Computed values

Cr2AlScO6 (R3)
functional: r2SCAN+U shifted to the HSE06 gap
photon energy hν at the 1 per micron onset of direct absorption: 4.51 eV
theoretical absorption onset relative to the band gap: 0.09 eV
photon energy hν at the 10 per micron onset of direct absorption: 4.72 eV
α at 589 nm (direct transitions only): 0.00 per μm
limiting efficiency of a 0.5-micrometre-thick solar cell based on the direct absorption spectrum: 0.0 %

C10H18CuN4O14P4 (P-1)
functional: r2SCAN+rVV10 shifted to the HSE06 gap
photon energy hν at the 1 per micron onset of direct absorption: 4.73 eV
theoretical absorption onset relative to the band gap: 0.82 eV
photon energy hν at the 10 per micron onset of direct absorption: 4.93 eV
α at 589 nm (direct transitions only): 0.00 per μm
limiting efficiency of a 0.5-micrometre-thick solar cell based on the direct absorption spectrum: 0.0 %

BiBrCl4 (C2/c)
functional: r2SCAN+rVV10 shifted to the HSE06 gap
photon energy hν at the 1 per micron onset of direct absorption: 3.77 eV
theoretical absorption onset relative to the band gap: 0.23 eV
photon energy hν at the 10 per micron onset of direct absorption: 4.25 eV
α at 589 nm (direct transitions only): 0.00 per μm
limiting efficiency of a 0.5-micrometre-thick solar cell based on the direct absorption spectrum: 0.4 %

CdBaK2Br6 (R3)
functional: r2SCAN+rVV10 shifted to the HSE06 gap
photon energy hν at the 1 per micron onset of direct absorption: 4.90 eV
theoretical absorption onset relative to the band gap: 0.10 eV
photon energy hν at the 10 per micron onset of direct absorption: 5.14 eV
α at 589 nm (direct transitions only): 0.00 per μm
limiting efficiency of a 0.5-micrometre-thick solar cell based on the direct absorption spectrum: 0.0 %

PaRb3O4 (Cmmm)
functional: r2SCAN shifted to the HSE06 gap
photon energy hν at the 1 per micron onset of direct absorption: 4.80 eV
theoretical absorption onset relative to the band gap: 0.93 eV
photon energy hν at the 10 per micron onset of direct absorption: 5.38 eV
α at 589 nm (direct transitions only): 0.00 per μm
limiting efficiency of a 0.5-micrometre-thick solar cell based on the direct absorption spectrum: 0.0 %

NbCoAcO6 (C2)
functional: r2SCAN+U shifted to the HSE06 gap
photon energy hν at the 1 per micron onset of direct absorption: 3.17 eV
theoretical absorption onset relative to the band gap: 0.10 eV
photon energy hν at the 10 per micron onset of direct absorption: 3.40 eV
α at 589 nm (direct transitions only): 0.00 per μm
limiting efficiency of a 0.5-micrometre-thick solar cell based on the direct absorption spectrum: 2.9 %

C7H5F2NO2 (P212121)
functional: r2SCAN+rVV10 shifted to the HSE06 gap
photon energy hν at the 1 per micron onset of direct absorption: 4.92 eV
theoretical absorption onset relative to the band gap: 0.06 eV
photon energy hν at the 10 per micron onset of direct absorption: 4.92 eV
α at 589 nm (direct transitions only): 0.00 per μm
limiting efficiency of a 0.5-micrometre-thick solar cell based on the direct absorption spectrum: 0.0 %

KLaP2S6 (P21/c)
functional: r2SCAN shifted to the HSE06 gap
photon energy hν at the 1 per micron onset of direct absorption: 4.01 eV
theoretical absorption onset relative to the band gap: 0.06 eV
photon energy hν at the 10 per micron onset of direct absorption: 4.21 eV
α at 589 nm (direct transitions only): 0.00 per μm
limiting efficiency of a 0.5-micrometre-thick solar cell based on the direct absorption spectrum: 0.0 %

YBr3 (R-3)
functional: r2SCAN+rVV10 shifted to the HSE06 gap
photon energy hν at the 1 per micron onset of direct absorption: 5.23 eV
theoretical absorption onset relative to the band gap: 0.27 eV
photon energy hν at the 10 per micron onset of direct absorption: 5.38 eV
α at 589 nm (direct transitions only): 0.00 per μm
limiting efficiency of a 0.5-micrometre-thick solar cell based on the direct absorption spectrum: 0.0 %

Be3ZnKF9 (P-6c2)
functional: r2SCAN shifted to the HSE06 gap
photon energy hν at the 1 per micron onset of direct absorption: 9.75 eV
theoretical absorption onset relative to the band gap: 0.96 eV
photon energy hν at the 10 per micron onset of direct absorption: 10.48 eV
α at 589 nm (direct transitions only): 0.00 per μm
limiting efficiency of a 0.5-micrometre-thick solar cell based on the direct absorption spectrum: 0.0 %

orthorhombic perovskite CoDyO3
functional: r2SCAN+U shifted to the HSE06 gap
remark: 4f levels left out
photon energy hν at the 1 per micron onset of direct absorption: 3.26 eV
theoretical absorption onset relative to the band gap: 0.11 eV
photon energy hν at the 10 per micron onset of direct absorption: 3.47 eV
α at 589 nm (direct transitions only): 0.00 per μm
limiting efficiency of a 0.5-micrometre-thick solar cell based on the direct absorption spectrum: 2.5 %

In2MnNa2O6 (C2/m)
functional: r2SCAN+U shifted to the HSE06 gap
photon energy hν at the 1 per micron onset of direct absorption: 3.89 eV
theoretical absorption onset relative to the band gap: 0.19 eV
photon energy hν at the 10 per micron onset of direct absorption: 4.22 eV
α at 589 nm (direct transitions only): 0.00 per μm
limiting efficiency of a 0.5-micrometre-thick solar cell based on the direct absorption spectrum: 0.2 %